At the LDA level, the (10-10) face of 211 MAX phase V2AlC (t_film = 10.1 Å) shows a DOS near E_F (about ±0.2 eV) of 0.821 states/eV per atom.

At the r²SCAN+D4 level, a neutral In-on-Sb antisite (site 4 of 6) in In5Al3P2Sb6 (Pm) (32-atom cell, from the pure elements) (remark: doubtful: it includes the strain energy of another functional's geometry) shows an E_f of 1.7 eV.

At the Stillinger-Weber (force field) level, Zn3CdS2Se2 (Fmm2) shows a volume of 23 Å^3/atom.

At the r²SCAN level, Zn substituting for Ga (4-fold site) in inverse spinel MgGa2O4 (Imma) (1 in 16) shows a substitution energy E_sub of 3.4 eV.

According to PBE+D3(BJ), a substitutional antimony impurity at the sulfur site (SbS) (site 3 of 4) in ZrSnS4 (P3m1) (6.25% Sb doping) has an a-axis length of 3.649 Å, a unit cell dimension c of 11.73 Å, an average bond length at the dopant site (3 nearest neighbors) of 2.995 Å and an atomic volume change ΔΩ/Ω_0 of 0.835 %.

At the PBE+D3(BJ) level, a 2D sheet of ZrTiSeS5 (Pm) (1L nanosheet) (remark: doubtful) shows a CBM depth below vacuum of 5.2 eV.

According to GGA-PBE, a (001)-oriented film of FeB (around 7 angstroms thick, outermost boron swapped out for aluminum) has an average distance from each atom to its closest neighbor of 2.044 Å, a vertical distance between the top and bottom atoms of 7.383 Å and a first-neighbor distance from a substitutional site to the film's host atoms of 2.341 Å.

At the GGA-PBEsol level, the (100) surface of Ag2In5 (C2/m) (5.0 Å film) shows a surface formation energy of 0.6 J/m².

According to GGA-PBEsol, Co substituting for Si (next to 4 Si) in CSi3 (P-4m2) (1 in 24) has a DOS near E_F (about ±0.4 eV) of 0.229 states/eV per atom.

At the GGA-PBE level, a neutral W vacancy in WP (P-6m2) (36-atom cell) shows a DOS near E_F (about ±0.4 eV) of 0.403 states/eV per atom.

According to LDA, a sheet of Cu2WP2Cl2 (Fmm2) (4 layers) has a theoretical energy gap of 0.0 eV.

According to HSE06@PBE, the (10-10) face of cinnabar-type HgTe (t_film = 14.3 Å) has a theoretical energy gap of 0.8 eV. When bulk HgTe (phase not stated) is measured, the band gap is 0.0 eV (zero-gap material).

At the r²SCAN level, the (0001) face of hcp Ni (t_film = 18.1 Å) shows a workfunction of 4.9 eV. Experiment gives Ni (phase not stated) a work function of 5.15 eV (clean surface in vacuum).

At the PBE+D3(BJ) level, the (0001) face of phenacite-type Ge3N4 (t_film = 4.7 Å) shows an ionization potential of 6.2 eV.

According to HSE, a neutral Al vacancy (next to 2 As and 2 P) in Al5PSbAs3 (P1) (30-atom cell) (remark: doubtful) has a net μ_spin per cell of 1 μ_B.

At the r²SCAN level, a neutral boron interstitial (B_i) in AlB2-type YB2 (biaxial ε_∥ = -1% on (0001), 36 atoms/cell) shows a DOS near E_F (about ±0.4 eV) of 0.275 states/eV per atom.

At the vdW-DF level, the (11-20) surface of Na3LiS4 (P-6m2) (6.5 Å film) shows a theoretical energy gap of 1.3 eV.

At the RPBE level, Nb2Se3 (P21/m) (remark: doubtful: it includes the strain energy of another functional's geometry) shows an E_f of -0.8 eV/atom.

At the PBEsol+SOC level, a 2D sheet of berndtite (SnS2) (P-3m1) (4-layer-thick film) shows a theoretical minimum vertical band gap of 1.603 eV. In experiments on bulk SnS2 (CdI2 type (C6), P-3m1), the smallest direct gap is 2.88 eV (direct transition, optical absorption).

According to r²SCAN, the (100) face of CaN2 (I4/mmm) (t_film = 8.9 Å) has a surface formation energy of 0.7 J/m².

According to MACE-MPA-0 (machine-learned potential), La2Rh2Cd (P4/mbm) has a volume of 24 Å^3/atom.

At the GGA-PBEsol level, the (11-20) face of GeMg2Se3 (P-3m1) (t_film = 7.9 Å) shows a theoretical energy gap of 1.2 eV.

According to GGA-PBE, the (11-20) face of Nb3VC2N2 (P-6m2) (t_film = 9.1 Å) has a DOS near E_F (about ±0.2 eV) of 0.567 states/eV per atom.

At the r²SCAN level, the neutral oxygen interstitial (O_i) in Al2NP (P3m1) (biaxially strained by -2% in the (0001) plane (ordered-cell indices), supercell of 36 atoms) shows a theoretical energy gap between occupied and unoccupied states of 0.000 eV.